Calculated properties

Formula & Space group & System & Theory & Remark & Result \\
\hline
BaAuSn & P$\bar{6}$m2 & - & WC & doubtful: it includes the strain energy of another functional's geometry & formation energy from the elements -0.7 eV per atom \\
Sr$_{4}$Zn$_{3}$F$_{14}$ & P$\bar{6}$2m & - & DFT (r2SCAN) & - & formation energy from the elements -3.5 eV per atom \\
ordered GaTe$_{0.25}$Se$_{0.25}$S$_{0.5}$ & Pm & 2D slab, 2 layers & r2SCAN+D3(BJ)-ATM & doubtful & ionization energy 5.3 eV \\
β-B$_{3}$Si & - & Rh replacing Si (RhSi) (site 1 of 2), 1/8 substitution & DFT (PBEsol) & doubtful: the moment doesn't fit the electron count, so bands are partly filled on this k-mesh & total spin moment per cell 0.544 μB; largest local spin magnetic moment μ$_{spin}$ 0.175 μB \\
CdSnCl6 & R-3 & - & hybrid DFT (HSE06) & - & calculated band gap 3.3 eV \\
Pt$_{2}$Cu$_{5}$Ge & Pbam & neutral Cu on the Ge site (CuGe), 32-atom supercell, referenced to the pure elements & DFT (r2SCAN) & - & E$_{form}$ -0.2 eV \\
Cs$_{6}$Sn$_{2}$Bi$_{3}$Sb$_{3}$ & P1 & - & DFT (r2SCAN) & - & cell volume per atom 47 Å³ per atom \\
Ga$_{5}$Al$_{2}$Sb$_{7}$ & R3m & neutral Ga-site vacancy (VGa) (site 4 of 5), 42 atoms/cell & hybrid DFT (HSE06) & doubtful: a hybrid seldom loses a moment, so this one has probably kept a false state from its start & calculated ε(lowest unoccupied) − ε(highest occupied) 0.000 eV; total spin moment per cell 0.000 μB; largest local spin magnetic moment μ$_{spin}$ 0.000 μB \\
Hf$_{2}$BN & P2$_{1}$/m & - & DFT (PBEsol) & - & unit cell dimension a 3.304 Å; b-axis length 3.151 Å; unit-cell edge length c 9.392 Å; crystallographic density D$_{x}$ 13.17 g/cc; mean nearest-neighbour distance 2.083 Å; average nearest-neighbor distance around Hf (CN = 5) 2.326 Å \\
La$_{3}$Pd$_{2}$NiSn$_{3}$(10$\bar{1}$0) surface & P$\bar{6}$2m & 19.7 Å thick layer & HSE12s & - & work function Φ 2.7 eV \\
Ga$_{7}$P$_{3}$As$_{4}$ & Imm2 & Be replacing Ga (BeGa) (site 4 of 7), 1/14 substitution & hybrid DFT (HSE06) & - & calculated max. energy gap near E$_{F}$ 1.836 eV; calculated ε(lowest unoccupied) − ε(highest occupied) 0.000 eV \\
In$_{2}$MnZr$_{2}$S$_{6}$(0 1 0) surface & C2/m & 16.3 Å thick layer & HISS & not the ground state & ionization energy 5.5 eV \\
CoTeS & P3m1 & isolated sheet, 1L nanosheet & hybrid DFT (HSE06) & - & density of states within about 0.2 eV of the Fermi energy 0.266 states/eV per atom \\
InAl3B2As6 & P1 & Ga substituting for B (site 1 of 2), 1 in 8 & TASK & - & calculated max. energy gap near E$_{F}$ 0.570 eV; calculated ε(lowest unoccupied) − ε(highest occupied) 0.570 eV \\
Ga$_3$AlMn$_3$YO$_{12}$ & R$\bar{3}$, no. 148 & - & hybrid DFT (HSE06) & not the ground state & cell volume per atom 10 Å³ per atom \\
TaAu$_{2}$Cu & - & (110) thin film, thickness ≈ 8 Å & DFT (PBEsol) & - & density of states within about 0.2 eV of the Fermi energy 0.697 states/eV per atom \\
Mg6Ir2Ag & P-3m1 & (11-20) surface, 9.1 Å film & DFT (PBEsol) & - & work function Φ 3.9 eV \\
Y$_{4}$RuCu$_{3}$(1 1 0) surface & P4/mmm & 9.6 Å thick layer & r2SCAN+SOC & - & calculated band gap 0.0 eV \\
Au$_{6}$ZnGa & C2/m & neutral Zn-site vacancy (VZn), 32 atoms/cell & DFT (r2SCAN) & doubtful & density of states within about 0.4 eV of the Fermi energy 0.252 states/eV per atom \\
Ag2AlGaS4 & C2 & - & DFT (LDA) & - & calculated band gap 1.3 eV \\
Fe$_{3}$Co$_{4}$Ni$_{5}$ & P2/m & Pt replacing Ni (PtNi) (site 1 of 3), 1/10 substitution & TM & doubtful: it includes the strain energy of another functional's geometry & ΔE$_{sub}$ -0.1 eV \\
Ca$_{2}$Ir$_{4}$ZnGa$_{3}$ & P$\bar{4}$m2 & neutral Zn on the Ca site (ZnCa), 30-atom supercell, referenced to the pure elements & DFT (PBEsol) & - & E$_{form}$ 2.6 eV \\
Ga2Al3BAs6 & Pm & neutral Ga vacancy (site 1 of 2), 24-atom cell, from the pure elements & PET-OMAD-S (machine-learned potential) & doubtful: the cell, or its vacuum, may be too small for this result & E$_{form}$ 2.1 eV \\
La$_{2}$Pt$_{4}$GeSi$_{3}$ & P$\bar{4}$m2 & neutral N at an interstitial site ($\mathrm{N_{i}}$), 30-atom supercell, referenced to the pure elements & DFT (PBEsol) & - & E$_{form}$ 0.5 eV \\